Computed values

Compound	Case	Theory	Remark	Arrhenius activation energy referenced to the adsorbed state at 250 °C [eV]	log10 A (s⁻¹), reaction from the adsorbed state, 250 °C	log10(k/s⁻¹) from the adsorbed state at 250 °C	lg(k$_{rev}$/s⁻¹), T = 250 °C	Base-10 logarithm of the reactive sticking coefficient, 250 °C
methylated amorphous SiO$_{2}$ with 2.8 × 10¹⁴ Si-CH$_{3}$/cm² and 1.4 × 10¹⁴ OH/cm² (SiOCH model)	reaction O-H* + hexyne → O-(hexyne·H)* (hexyne = 3-hexyne), 1.45 nm² surface unit cell, gas-phase pressure of 10 Pa	transition-state theory on r²SCAN+rVV10	this method missed its lab check on sticking probabilities; one patch of a glass that a learned potential made; the slab may have a lower form	1.89	11.5	-6.7	-12.7	-17.0